Calculated properties

| Formula | Space group | Case | Functional | Remark | Result |
|---|---|---|---|---|---|
| SiO$_2$/Si$_{0.5}$Ge$_{0.5}$(001) stack with the Si$_{0.5}$Ge$_{0.5}$ coherently strained to silicon | - | O atom (bonded to 2 Si at 1.61 to 1.62 Å with an angle of 136°; 5.4 Å into the amorphous SiO2 from the interface) in a stack | HSE06 ΔSCF | atoms' shifts narrowly missed their lab check; one small model of the interface; the alloy is an ordered stand-in | O 1s binding energy shift relative to the average inside the amorphous SiO$_2$ -0.03 eV |
| InGaZnO$_4$ in the amorphous phase | - | O atom (neighbours Zn at 1.89 Å (which has 4 O), Zn at 1.90 Å (4 O), In at 2.08 Å (5 O); 3.85 Å from the defect) at an O vacancy holding one H (charge -1; as H on metal; the missing O was bonded to 3 In and 1 Ga; nearest metals Ga at 2.0 Å, Ga at 2.2 Å, In at 2.3 Å, In at 2.3 Å and In at 2.9 Å) | LAK ΔSCF on r²SCAN geometries | not checked against measurements; a learned potential made the glass; metals trap two of the electrons, and in HSE06 such forms are almost never as stable as charge +1; includes a lasting rearrangement of the glass; without the cell's charged background, about 0.2 eV higher per unit of positive charge | ΔBE(O 1s) relative to the O mean in the defect-free film -0.37 eV |
| α-cristobalite SiO2(101) with 2.4 OSiMe3 and 2.4 OH per nm² | - | O atom (in O4Ru; bonded to Ru; accepting an H bond from O; one of 2 alike) of reacted RuO4 (turned into CH3O4Ru (with CH3 from the slab, on Si)), coverage 0.61 per nm² | r²SCAN ΔSCF on r²SCAN+rVV10 geometries | not checked against measurements; one of several forms of this termination; other products may be lower; less sure, as electrons probably drifted into a level that the hole pulls down | O 1s core-level shift (CLS) from the line of O bound to Ru in gas-phase RuO$_4$ -2.49 eV; core-hole screening part of the O 1s CLS relative to O bonded to Ru in an isolated RuO$_4$ molecule -1.54 eV |
| alpha-Al$_2$O$_3$ | R$\bar{3}$c | lithium on the aluminum site (Li$_\text{Al}$), charge -2, atom: O with 3 Al at 1.79 to 1.87 Å and 1 Li at 1.92 Å, 1.9 Å from the defect | HSE06 ΔSCF on r²SCAN geometries | such values missed their lab check | O 1s XPS chemical shift relative to the defect-free host -1.66 eV |
| amorphous In-Ga-Zn-O (In:Ga:Zn = 1:2:1) | - | hydroxyl's O at interstitial H (charge -1; with two electrons trapped on metals) | LAK ΔSCF on r²SCAN geometries | a learned potential made the glass; without the cell's charged background, about 0.2 eV higher per unit of positive charge; some sites may ionize in a larger cell; most sites include a lasting rearrangement of the glass; most sites are probably less stable than at charge +1 | average O 1s binding energy shift of 16 sites with respect to the O average in the defect-free film 1.10 eV; O 1s binding energy minus its mean over O atoms in the defect-free film, lowest of 16 sites 0.05 eV; O 1s binding energy minus its mean over O atoms in the defect-free film, highest of 16 sites 2.05 eV; average O 1s binding energy of the 3 sites bonded to 1 Ga and 1 Zn minus the average for O in the defect-free film 1.03 eV; average O 1s binding energy of the 5 sites bonded to 1 In and 1 Ga minus the average for O in the defect-free film 0.89 eV |
| monoclinic ZrO2 | P21/c | interstitial Zr, charge +2, atom: O with 4 Zr at 2.12 to 2.23 Å, 2.1 Å from the defect | PBEsol ΔSCF on r²SCAN geometries | such values missed their lab check | oxygen 1s core-electron binding energy minus its value at the same site in the defect-free lattice 0.77 eV; O 1s core-level binding energy shift relative to the average over O sites in the perfect crystal 0.55 eV |
| amorphous indium zinc oxide with an atomic In:Zn ratio of 1:3 | - | O atom (neighbours Zn at 2.04 Å (which has 4 O), In at 2.15 Å (5 O), In at 2.18 Å (5 O), In at 2.26 Å (6 O)), sample 4, generated by quenching, no defect introduced | HSE06 ΔSCF on r²SCAN geometries | not checked against measurements; a learned potential made the glass | ΔBE(O 1s) relative to the O mean in the defect-free film 0.62 eV |
| monoclinic HfO2 | P21/c | vacancy of O next to a vacancy of O, charge 0, on the O site with 4 Hf at 2.14 to 2.25 Å, atom: O with 4 Hf at 2.11 to 2.29 Å, 2.5 Å from the defect | PBEsol ΔSCF on r²SCAN geometries | such values missed their lab check | oxygen 1s core-electron binding energy minus its value at the same site in the defect-free lattice 0.06 eV; O 1s core-level binding energy shift relative to the average over O sites in the perfect crystal 0.30 eV |
| amorphous In-Ga-Zn oxide (In:Ga:Zn = 3:1:2) | - | O atom (of a hydroxyl; neighbours In at 2.27 Å (which has 6 O), In at 2.30 Å (5 O), In at 2.32 Å (6 O); H at 0.977 Å; 0.98 Å from the defect) at interstitial H (charge -1; as a hydroxyl; nearest metals In at 2.3 Å, In at 2.4 Å, In at 2.4 Å, In at 2.8 Å and In at 2.9 Å) | LAK ΔSCF on r²SCAN geometries | a learned potential made the glass; it may ionize in a larger cell; metals trap two of the electrons, and in HSE06 such forms are almost never as stable as charge +1; without the cell's charged background, about 0.2 eV higher per unit of positive charge | ΔBE(O 1s) relative to the O mean in the defect-free film 1.54 eV |
| ZrO$_2$ on SiO$_2$ (both amorphous) | - | O atom (bonded to 2 Zr at 1.93 to 1.94 Å with an angle of 157°; 1.2 Å into the amorphous ZrO2 from the interface) in a stack | PBEsol ΔSCF on HSE06 geometries | atoms' shifts narrowly missed their lab check; one small model of the interface | O 1s binding energy shift relative to the average inside the amorphous ZrO$_2$ -0.43 eV; initial-state shift ΔE$_B$ of the O 1s level relative to its mean in the interior of the amorphous ZrO$_2$ -0.52 eV; final-state contribution to the O 1s core-level shift relative to the mean line inside the amorphous ZrO$_2$ 0.09 eV |
| amorphous indium zinc oxide with an atomic In:Zn ratio of 1:5 | - | O atom (neighbours Zn at 1.94 Å (which has 4 O), Zn at 1.95 Å (4 O), Zn at 1.97 Å (3 O), Zn at 2.01 Å (3 O); 2.65 Å from the defect) at an O vacancy (charge 0; the missing O was bonded to 4 Zn; nearest metals Zn at 1.5 Å, Zn at 1.8 Å, Zn at 2.0 Å, Zn at 2.4 Å and Zn at 3.2 Å) | LAK ΔSCF on r²SCAN geometries | not checked against measurements; a learned potential made the glass | ΔBE(O 1s) relative to the O mean in the defect-free film 0.15 eV |